| crystal | space group | theory | harmonic heat capacity per volume at 298 K by r2SCAN+U [MJ/(m³·K)] |
|---|---|---|---|
| monoclinic Li3CoMnO5 | No. 12 | derived from harmonic phonons (r2SCAN+U, with PBEsol+U's Born charges) | 3.61 |